| crystal | system | method | remark | result |
|---|---|---|---|---|
| molecular H2 interstitial defect in low-density a-InGaZnO4 (5.53 g/cc) | mean over positions adjacent to cavities, electron chemical potential at the CBM, measured from H2 gas | HISS | a learned potential made the glass; not checked against measurements | E_f(intact H2, q = 0) 0.01 eV |
| water-induced Si–O bond scission in aqueous Si(OSiH3)2F-OSiH3 (a molecular model of SiO2) | +3 explicit H2O, pure H2O, associative | LC-ωPBE-D3(BJ)/SMD//B3LYP-D4 | this method missed its lab check | relative Gibbs energy of TS4 (Si-O bond breaking, 25 °C, separated reactants set to zero) 54.1 kJ/mol; free energy of the product complex with respect to the isolated reactants at 25 °C 26.7 kJ/mol |
| c-Si | Rh_Si defect, charge 0, spin 1/2, about C3v symmetry, nucleus: Si with 4 Si at 2.34 to 2.35 Å, 2.34 Å from the atom with the most spin, mean of 3 alike | hybrid DFT (HSE06) | sensitive to the k-mesh; the isotropic part lacks core polarization | weakest principal silicon-29 hyperfine coupling 2.77 MHz; middle principal silicon-29 HFC value by magnitude 3.76 MHz; largest-magnitude principal value of the ²⁹Si hyperfine tensor 4.85 MHz |
| fluorinated anatase TiO2(101), with 10.3 F per nm² | reaction Ti* + F* + Sn(acac)2(g) → Ti(acac)* + SnF(acac)(g) at a top Ti atom (originally bonded to 4 O and 2 F), 1.16 nm² cell | RPBE//r2SCAN+rVV10 | not checked against measurements | ΔE_uptake of the ligand 0.26 eV |